First-principles data

We ran LDA on LiMgInO3 (space group Imm2) and found that its effective mass of electrons is 0.31 m₀. When BeMg3TeS3 (space group No. 160) is calculated with r2SCAN+D4, the effective mass of electrons is 0.37 m₀. When Y2NbVO8 (space group No. 82) is calculated with r2SCAN (remark: doubtful), the effective mass of electrons is 3.48 m₀. We ran PBEsol+SOC on Ca2MgO3 (space group No. 164) and found that its effective mass of electrons is 0.66 m₀. We ran r2SCAN on ZrTi2Pt3Si3 (space group No. 156) and found that its effective mass of electrons is 0.51 m₀. When CsNaSe (space group P-6m2) is calculated with PBEsol, the effective mass of electrons is 0.24 m₀. We ran mBEEF on Rb2PdCdHgCl8 (space group No. 8) and found that its effective mass of electrons is 2.80 m₀. When KBiSe2 (space group No. 160) is calculated with r2SCAN+D3(BJ)-ATM, the effective mass of electrons is 0.20 m₀. We ran BEEF-vdW on Tl2In3Cl2Br3 (space group No. 8) (remark: doubtful) and found that its effective mass of electrons is 0.37 m₀. We ran optB88-vdW on LiZn2InSe4 (space group No. 121) and found that its effective mass of electrons is 0.14 m₀. We ran PBEsol on Al5P2AsSb2 (space group No. 160) (remark: doubtful: the gap is so narrow that the bands may be inverted) and found that its effective mass of electrons is 0.34 m₀. We ran WC on Al4PAs2Sb (space group P-4m2) and found that its effective mass of electrons is 0.29 m₀. When Sr2InBiO6 (space group C2/m) is calculated with AM05, the effective mass of electrons is 0.43 m₀. We ran r2SCAN on K2NaBi (space group No. 216) and found that its effective mass of electrons is 0.08 m₀. When Cs2SrZnI2Br4 (space group No. 139) is calculated with TASK, the effective mass of electrons is 0.43 m₀. We ran PBEsol on KBO2 (space group I-42d) and found that its effective mass of electrons is 0.49 m₀.